First-principles data

| compound | space group | case | method | ionization potential (IP) [eV] |
|---|---|---|---|---|
| Gd₂Si₂O₇ (gadolinium pyrosilicate) | P2₁/c, No. 14 | (010) slab, 5.5 Å film | r²SCAN | 6.05 |